DFT results

| crystal | symmetry | system | method | remark | nearest-neighbour distance dNN of Ca (neighbour: Sb), charge +1 [Å] | calcium displacement from the lattice site in the +1 charge state [Å] |
|---|---|---|---|---|---|---|
| zinc-blende gallium antimonide | No. 216 | Ca_Ga center | r2SCAN+rVV10 | this charge state isn't settled | 2.97 | 1.32 |